Calculated properties

With r²SCAN, we obtain for GaAsO4 in Cmcm an energy separation ΔE to the next valence band of 0.18 eV.
With r²SCAN + spin-orbit coupling, we obtain for Ca4P2Se in Fd-3m a spin-orbit-induced spin splitting in the valence band of 0.00 meV, a valence-band linear Rashba/Dresselhaus spin-splitting coefficient of 0.00 eV Å, a conduction-band spin splitting of 0.00 meV and a conduction band spin splitting parameter α_c of 0.00 eV Å.
Calculations on RbK2PaF8 in I-4m2 with r²SCAN yield a per-atom electron population of the occupied Rb(4p) states of 6.0, an occupied Rb 4p band centre relative to the VBM of -6.31 eV, a per-atom electron population of the occupied K(3p) states of 6.0, an occupied K 3p band centre relative to the VBM of -9.20 eV, a per-atom electron population of the occupied Pa(6d) states of 1.3 and an occupied Pa 6d band centre relative to the VBM of -2.42 eV.
Calculations on YGa6Al in P4/mmm with r²SCAN yield a D(E_F) of 0.36 per eV per atom.
With r²SCAN, we obtain for CaAg2Al in Pnma an unscreened intraband plasma energy of 3.38 eV, a lowest unscreened intraband plasma energy over electric-field directions of 2.40 eV, a position of the lowest plasmon resonance of 9.65 eV, a localized surface plasmon resonance quality factor −ε_1/ε_2 at 633 nm of 0.55, an opaque-surface solar absorptance α_sol of 34 % and a luminous transmittance of a 10 nm thick film of 25 %.
Calculations on PaSc3Tc3 in R3m with r²SCAN yield an absolute value of eQV_zz/h at the technetium nucleus of 46.4 MHz and a highest-frequency Tc NQR line of 7.72 MHz.
With r²SCAN+rVV10, we obtain for RbZnSbTe3 in Cmcm an atomic volume of 33 A^3/atom.
With r²SCAN shifted to the HSE06 gap, we obtain for Rb2ScPuO6 in Fm-3m a lowest photon energy with direct absorption coefficient α_dir ≥ 10 μm⁻¹ of 2.87 eV, a 589 nm absorption coefficient due to k-conserving transitions of 0.00 per μm and a maximum theoretical PV efficiency for a 0.5-micrometer-thick absorber (direct absorption only) of 6.5 %.
With r²SCAN+U+rVV10, we obtain for KCdCoCl5 in C2/c a magnetic moment of 0.0 Bohr magnetons per atom.
Calculations on BaLaPd2 in P21/m with r²SCAN yield an ε_1 at 633 nm of 1.3 and an imaginary part of the dielectric constant at a wavelength of 633 nm of 14.
Calculations on Na4ZnAs2 in R-3m with r²SCAN+rVV10 yield a m_e* (DOS) of 0.20 m_e, a conduction band effective density of states N_c at 300 K of 2.2e+18 cm⁻³, an energy distance from the lowest conduction band to the next of 2.24 eV, an effective hole mass of 1.3 m_e, a hole density-of-states effective mass of 3.0 m_e and a valence band effective density of states N_v at 300 K of 1.3e+20 cm⁻³.
With r²SCAN, we obtain for IrPS in Pca2_1 a mean Bader charge on iridium atoms of 0.19 e, a mean Bader charge on phosphorus atoms of 0.36 e and a mean Bader charge on sulfur atoms of -0.54 e.
Calculations on V3BrCl7 in Cm with r²SCAN+U+rVV10 yield a ΔE_hull of 12 meV atom⁻¹ and a theoretical density of 3.10 g/cc.
Calculations on SrMnGaP in P4/nmm with r²SCAN+rVV10 (remark: metallic, and in good metals electrons carry most of the heat) yield a Pugh's ductility index (B/G) of 2.66, a longitudinal sound velocity v_L of 4.08 km s⁻¹, a transverse sound velocity of 2.04 km s⁻¹, a Debye sound velocity v_D of 2.29 km s⁻¹, a Debye temperature of 243 K and a minimum lattice thermal conductivity of 0.58 W/(m K).
With r²SCAN, we obtain for CaAu2SnGe in P4/nmm a K_0 of 78 GPa.
Calculations on LaSc2In3 in P4/mmm with r²SCAN yield an avg. Bader vol. (La) of 25.6 Å³, an avg. Bader vol. (Sc) of 13.6 Å³ and an avg. Bader vol. (In) of 32.3 Å³.
Calculations on Er4RhIn in F-43m with r²SCAN yield an atomic volume of 25 A^3/atom.
Calculations on Tl3PaF7 in Cm with r²SCAN yield a protactinium site moment of 0.76 μB.
Calculations on Gd3RhAl3Ge2 in P-62m with r²SCAN yield an EFG V_zz (Al) of -3.02 ×10²¹ V/m², an asymmetry parameter η of the Al EFG tensor of 0.27, an absolute value of eQV_zz/h at the aluminum nucleus of 10.7 MHz, a highest-frequency Al NQR line of 3.16 MHz, an EFG V_zz (Ge) of -10.6 ×10²¹ V/m² and an asymmetry parameter η of the Ge EFG tensor of 0.00.
With r²SCAN, we obtain for Ca2LaPd2 in P2_1/m a ρλ along the worst axis of 41.4 ×10⁻¹⁶ Ω m².
Calculations on YbMgSn in P-62m with r²SCAN yield a per-atom electron population of the occupied Yb(5d) states of 1.9, a centroid of the occupied Yb 5d PDOS (E_F = 0) of -3.31 eV, a per-atom electron population of the occupied Yb(4f) states of 13.8, a centroid of the occupied Yb 4f PDOS (E_F = 0) of -0.30 eV, a per-atom electron population of the occupied Sn(5s) states of 1.3 and a centroid of the occupied Sn 5s PDOS (E_F = 0) of -7.94 eV.
With r²SCAN, we obtain for Zr5Sn2Ge2 in Cmce an intensity reflection coefficient at 450 nm of 43 %, an intensity reflection coefficient at 550 nm of 45 %, an intensity reflection coefficient at 633 nm of 46 % and an intensity reflection coefficient at 650 nm of 46 %.
With r²SCAN, we obtain for CuPdO3 in P-1 a magnetic moment of 0.0 Bohr magnetons per atom.
Calculations on Mg2Zr5O12 in P-1 with r²SCAN yield a mean Bader charge on magnesium atoms of 1.77 e, a mean Bader charge on zirconium atoms of 2.67 e and a mean Bader charge on oxygen atoms of -1.41 e.
Calculations on K3MnO3 in P2_1/c with r²SCAN+U yield a distance between the nearest manganese and oxygen atoms of 1.85 Å and a distance between the nearest potassium and oxygen atoms of 2.59 Å.
Calculations on Fe3GaAl in R-3m with HSE yield a calculated band gap of 0.0 eV.
With r²SCAN, we obtain for RuCuAl2 in P4/mmm an atomic volume of 13 A^3/atom.
With r²SCAN+rVV10, we obtain for KAgCmTe3 in Cmcm a per-atom electron population of the occupied K(3p) states of 6.0, a centroid of the occupied K 3p PDOS (E_F = 0) of -13.66 eV, a per-atom electron population of the occupied Ag(4d) states of 9.8, a centroid of the occupied Ag 4d PDOS (E_F = 0) of -4.03 eV, a Cm 6d orbital occupancy per atom of 2.1 and a Cm 5f orbital occupancy per atom of 7.1.
With r²SCAN+U, we obtain for YCrWO6 in P-31c an EFG V_zz (Y) of -2.24 ×10²¹ V/m², an asymmetry parameter η of the Y EFG tensor of 0.00, an EFG V_zz (Cr) of -0.144 ×10²¹ V/m², an asymmetry parameter η of the Cr EFG tensor of 0.00, an absolute value of eQV_zz/h at the chromium nucleus of 0.523 MHz and a highest-frequency Cr NQR line of 0.261 MHz.
With r²SCAN+rVV10 shifted to the HSE06 gap, we obtain for Rb3La3ZrSe8 in R-3m a calculated absorption onset relative to the band gap of 0.27 eV, a lowest photon energy with direct absorption coefficient α_dir ≥ 10 μm⁻¹ of 2.99 eV, a 589 nm absorption coefficient due to k-conserving transitions of 0.00 per μm and a maximum theoretical PV efficiency for a 0.5-micrometer-thick absorber (direct absorption only) of 8.8 %.
Calculations on GdLuO3 in Pnma with r²SCAN shifted to the HSE06 gap yield a lowest photon energy with direct absorption coefficient α_dir ≥ 1 μm⁻¹ of 6.14 eV, a calculated absorption onset relative to the band gap of 0.05 eV, a lowest photon energy with direct absorption coefficient α_dir ≥ 10 μm⁻¹ of 6.29 eV, a 589 nm absorption coefficient due to k-conserving transitions of 0.00 per μm and a maximum theoretical PV efficiency for a 0.5-micrometer-thick absorber (direct absorption only) of 0.0 %.
With r²SCAN, we obtain for CaYPd in I4mm a formation energy from the elements of -0.5 eV per atom.